DFT results

With PBE0-D3(BJ), we obtain for gaseous NbF5(CO) a shortest Nb-F distance, centre to ligand of 1.826 Å, a largest Nb-F separation between central Nb and a ligand F of 1.862 Å, an interatomic distance between the central niobium atom and the carbon atom of the ligand of 2.541 Å, a q_IAO of the central Nb of 2.12 e and a Bader partial charge on the Nb centre of 3.12 e. With transition-state theory on optB88-vdW//r2SCAN+rVV10 (no better than guessing on published processes), we obtain for the initial uptake of tetrakis(tert-butoxo)hafnium after the inhibitor butanal (100 Pa; a layer with a one-molecule gap in each cell wherever it stays) on bare Ru(0001) versus amorphous HfO2 with 6.7 OH per nm² (precursor at 10 Pa) (remark: r2SCAN+rVV10 missed its lab check on sticking probabilities; first steps on ideal surfaces, not a film's selectivity; one patch of a glass that a learned potential made; this approach missed its lab check on selectivity; uptake on HfO2 is rough; uptake on Ru(0001) may be too high) a log10 of the uptake rate ratio of Ru(0001) to HfO2 at 250 °C of -5.3 and a log10 of the uptake rate ratio of Ru(0001) to HfO2 at 350 °C of -6.0. With DFT-r2SCAN, we obtain for nickel substituting for silicon in 3C-carborundum (F-43m, cubic) (in its lowest form at each charge) (remark: not checked against measurements) a lowest eigenvalue of the elastic dipole tensor in charge state 0 (positive for lattice expansion) of -2.6 eV, an intermediate eigenvalue of the elastic dipole tensor in charge state 0 (positive for lattice expansion) of 4.5 eV and a maximum eigenvalue of the elastic dipole tensor Pij for q = 0 (positive = expansive) of 4.5 eV. Calculations on a top Zr atom (originally bonded to 6 F) carrying 4 NH2 (the surface has 4 F fewer) on (100)-oriented β-ZrF4 surface (1.54 nm² cell) with r2SCAN+rVV10 (remark: a state may be metastable) yield a q_Bader(Zr) of 2.66 e, a summed ligand Bader charge of -2.23 e, a displacement of the Zr atom toward the vacuum of 0.08 Å, a shortest Zr–surface bond length of 2.10 Å and a number of bonds still linking the Zr atom to the surface of 2. With ωB97M-V//r2SCAN+rVV10, we obtain for the reaction Zn(N2H4)2* + 2 F* → Zn vacancy + ZnF2(N2H4)2(g) at a top Zn atom (originally bonded to 4 F and 1 O) on surface-fluorinated wurtzite ZnO(10-10), θ(F) = 11.9 nm⁻² (1.34 nm² cell) (remark: not checked against measurements; a state may be metastable; the surface is metastable, as it has a lower form) an E_des(etch product) of 3.59 eV. With DFT-HSE06, we obtain for Sb-substituted m-phase Hf0.5Zr0.5O2 (P21/c) with a Sb cation fraction of 18.8% and a compensating O-vacancy fraction of 4.69% (stress-free, one quasi-random Hf13Zr13Sb6O61 cell) (remark: not checked against measurements) a smallest of the three pseudocubic lattice parameters of 5.164 Å, a middle pseudocubic lattice parameter of 5.223 Å and a longest edge of the pseudocubic cell of 5.409 Å. Calculations on tantalum in an interstitial position in BN (boron nitride) (F-43m, cubic) with r2SCAN with HSE06 band edges (remark: a lower state may be missing; not converged with the cell's size; an unsure finite-size correction; a charge may not be stable) yield a zero-phonon line energy E_ZPL for capture of an electron by the defect with charge +2 of 3.77 eV, a dFC (electron capture, initial charge state +2) of 1.52 eV, an average vibrational quantum for electron capture by a centre of charge +2 of 58 meV, a lower limit of the Huang-Rhys parameter for electron capture at q = +2 of 26.2, a classical NMP barrier (e⁻ capture, initial charge state +2) of 0.83 eV and an emission FWHM at 300 K for electron capture in charge state +2 of 0.78 eV. With DFT-r2SCAN, we obtain for an O atom (of a hydroxyl; neighbours In at 2.15 Å (which has 5 O), In at 2.19 Å (6 O); H at 0.972 Å; 0.97 Å from the defect) at interstitial H (charge +1; as a hydroxyl; nearest metals Zn at 2.6 Å, In at 2.6 Å, In at 2.7 Å, Ga at 3.4 Å and Ga at 3.4 Å) in amorphous InGaZnO4 generated with a cooling rate of 270 K/ps (remark: such values missed their lab check; a learned potential made the glass) a ¹⁷O NMR quadrupolar coupling parameter C_Q of -6.23 MHz and an electric field gradient asymmetry parameter of 0.41. With RPBE on rescaled r2SCAN geometries, we obtain for a freestanding NW (wire axis ∥ [111], D = 1.65 nm) of W (wolfram) (Im-3m, cubic) (37 atoms per repeat) a Fermi-level DOS per atom of 0.668 states/(eV atom). With DD-PBE0 on HSE06 geometries, we obtain for a defect pair of indium substituting for hafnium and an oxygen monovacancy in baddeleyite-type hafnium dioxide (charge +2, spin 1/2, on the O site with 3 Hf at a mean 2.08 Å, about C1 symmetry, nucleus: In with 6 O at 2.09 to 2.22 Å, part of the defect, 2.2 Å from the atom with the most spin) (remark: the sign means little, as η is near 1) a CQ(¹¹⁵In) of -210 MHz. With ωB97M-V//ωB97X-D3(BJ), we obtain for gaseous HfCp(OMe)3 (name: (cyclopentadienyl)trimethoxohafnium) an E(cation, optimized) − E(cation, neutral geometry) of -0.71 eV. Calculations on the reaction Ni* + 2 Cl* + 2 NH3(g) → NiCl2(NH3)2(g) at the added Ni atom (originally bonded to 4 Cl) on NiCl2(10-14) with one added NiCl2 unit (1.44 nm² cell) with HSE06-D3(BJ)//r2SCAN+rVV10 (remark: not checked against measurements; another spin state is close in energy) yield a ΔE_rxn per atom removed (overall reaction) of -0.78 eV. Calculations on the reaction HfCl4 → HfCl3* + Cl* at a full inhibitor layer of butanethiol (bound by BuSH → C4H9S* + H*; 5.1 per nm²) on bare C54-TiSi2(001) (1.57 nm² cell) with r2SCAN+rVV10 (remark: an unconfirmed saddle; the inhibitors move aside, over an unknown barrier; the slab has a lower form) yield a Hf–Cl distance between the reacting atoms in the transition state of 3.29 Å, a Hf–Ti distance between the reacting atoms in the transition state of 3.53 Å and a Cl–Ti distance between the reacting atoms in the transition state of 2.41 Å. With harmonic transition-state theory on RPBE//rev-vdW-DF2, we obtain for CH3O* -> HCHO* + H* on PtSi(011) with Si termination, in the b < a < c setting a base-10 logarithm of the forward reaction rate constant in s⁻¹ at 200 °C of -1.7, a base-10 logarithm of the forward reaction rate constant in s⁻¹ at 300 °C of 0.7, a base-10 logarithm of the forward reaction rate constant in s⁻¹ at 400 °C of 2.4 and a log10 of the reverse reaction rate per site in s⁻¹ at unit coverages and 300 °C of 2.6. With CCSD(T)//ωB97X-D3(BJ), we obtain for the addition channel of the gas-phase MoOCl3 + CH3OH reaction leading to Mo(CH3O)(OH)Cl3 (remark: not checked against measurements; its basis overbinds saddles with such heavy atoms, so the barrier is probably too low) a H(TS) − H(separated reactants) at 298 K on the doublet (S = 1/2) surface of 72.7 kJ mol⁻¹. With DFT-PBEsol, we obtain for O atoms dispersed at random in the lattice interstices of CoSi2 (cobalt disilicide) (Fm-3m, cubic) (5.8 per 100 lattice sites) (remark: not fully relaxed) a typical dNN(O–O) of 3.81 Å, a typical shortest O–Co distance for each O atom of 1.98 Å, a typical shortest O–Si distance for each O atom of 1.68 Å, a typical dNN(Co–Co) of 3.72 Å, a typical shortest Co–Si distance for each Co atom of 2.22 Å and a typical dNN(Si–Si) of 2.60 Å.